DFT results

IrRhCo$_{2}$ (I$\bar{4}$m2) by DFT-r2SCAN => L* value 88, a* -3, color parameter b* 0.00, CIE 1976 a,b chroma 3
Ag$_{2}$Pt$_{15}$La$_{2}$ (R$\bar{3}$m) by DFT-r2SCAN => L* value 81, a* 1, color parameter b* 1, CIE 1976 a,b chroma 2
Zn$_{2}$PtY (Cmcm) by DFT-r2SCAN => L* value 80, a* 1, color parameter b* 5, CIE 1976 a,b chroma 5
Ga$_{5}$InRh$_{6}$ (Cmmm) by DFT-r2SCAN => L* value 74, a* -4, color parameter b* 0.00, CIE 1976 a,b chroma 4
InSc$_{2}$Te$_{4}$ (Cmcm) by r2SCAN+rVV10 => L* value 72, a* -3, color parameter b* -1, CIE 1976 a,b chroma 3
Mg$_{2}$Sb (I4/mmm) by DFT-r2SCAN => L* value 75, a* 6, color parameter b* -2, CIE 1976 a,b chroma 6
Ru$_{5}$Zr$_{4}$Sc (P4/mmm) by DFT-r2SCAN => L* value 75, a* 4, color parameter b* 2, CIE 1976 a,b chroma 4
YPd12B4 (Im-3) by DFT-r2SCAN => L* value 78, a* 1, color parameter b* 16, CIE 1976 a,b chroma 16
PdCoY$_{2}$Ge$_{4}$ (Amm2) by DFT-r2SCAN => L* value 73, a* 0.00, color parameter b* -2, CIE 1976 a,b chroma 2
SnRu$_{6}$Zr$_{5}$ (Immm) by DFT-r2SCAN => L* value 76, a* 1, color parameter b* -1, CIE 1976 a,b chroma 2
IrRhMn$_{2}$ (I4/mmm) by DFT-r2SCAN => L* value 84, a* -1, color parameter b* -4, CIE 1976 a,b chroma 4
PtRh$_{2}$Nb$_{3}$ (P4/mmm) by DFT-r2SCAN => L* value 84, a* -2, color parameter b* 4, CIE 1976 a,b chroma 5
Au$_{3}$PdTi$_{8}$ (P4/mmm) by DFT-r2SCAN => L* value 82, a* -3, color parameter b* 2, CIE 1976 a,b chroma 3
Pt$_{4}$Sr$_{2}$SbAs$_{3}$ (P$\bar{4}$m2) by DFT-r2SCAN => L* value 73, a* -2, color parameter b* 11, CIE 1976 a,b chroma 11
Y3Mg3RhCuGa (P-6) by DFT-r2SCAN => L* value 83, a* -4, color parameter b* 3, CIE 1976 a,b chroma 5
Zn$_{2}$Ag$_{5}$Mg$_{5}$ (R$\bar{3}$m) by DFT-r2SCAN => L* value 83, a* 4, color parameter b* -7, CIE 1976 a,b chroma 8
CaNiAs2 (I4/mmm) by DFT-r2SCAN => L* value 80, a* 3, color parameter b* 10, CIE 1976 a,b chroma 10
RuNb$_{4}$Ti$_{4}$ (Fmmm) by DFT-r2SCAN => L* value 80, a* 0.00, color parameter b* 2, CIE 1976 a,b chroma 2
Al$_{3}$PtLa$_{3}$Ge$_{2}$ (P$\bar{6}$2m) by DFT-r2SCAN => L* value 78, a* -2, color parameter b* 1, CIE 1976 a,b chroma 2
GaLa$_{2}$Si$_{2}$ (Immm) by DFT-r2SCAN => L* value 78, a* 3, color parameter b* 2, CIE 1976 a,b chroma 3
Hf2Pd4ZnAl (P-3m1) by DFT-r2SCAN => L* value 65, a* 7, color parameter b* -10, CIE 1976 a,b chroma 12
Y$_{4}$GeAsTe$_{2}$ (P2/m) by r2SCAN+rVV10 => L* value 64, a* 1, color parameter b* 1, CIE 1976 a,b chroma 2
Al$_{2}$Ir$_{3}$Sr (P6/mmm) by DFT-r2SCAN => L* value 84, a* 3, color parameter b* 10, CIE 1976 a,b chroma 11
AgOsTh$_{2}$ (P2$_{1}$/m) by DFT-r2SCAN => L* value 78, a* 1, color parameter b* 0.00, CIE 1976 a,b chroma 1
Au$_{6}$Pd$_{5}$Zr (Cmmm) by DFT-r2SCAN => L* value 80, a* 1, color parameter b* 0.00, CIE 1976 a,b chroma 1
Lu6MoSb2 (P-62m) by r2SCAN+rVV10 => L* value 77, a* -2, color parameter b* 8, CIE 1976 a,b chroma 9
AlGa$_{2}$MgSr (I$\bar{4}$m2) by DFT-r2SCAN => L* value 81, a* -2, color parameter b* 5, CIE 1976 a,b chroma 5
GeIrS$_{4}$ (C2/m) by r2SCAN+rVV10 => L* value 60, a* -4, color parameter b* -7, CIE 1976 a,b chroma 8
Au$_{2}$Sb (Cmcm) by DFT-r2SCAN => L* value 92, a* 0.00, color parameter b* 2, CIE 1976 a,b chroma 2
Zn$_{15}$Au (P$\bar{6}$m2) by DFT-r2SCAN => L* value 90, a* 0.00, color parameter b* -4, CIE 1976 a,b chroma 4
Y3IrPtAl2Sn2 (Amm2) by DFT-r2SCAN => L* value 74, a* -3, color parameter b* 3, CIE 1976 a,b chroma 4
AuYCaSi$_{3}$ (Fmmm) by DFT-r2SCAN => L* value 74, a* -4, color parameter b* 1, CIE 1976 a,b chroma 5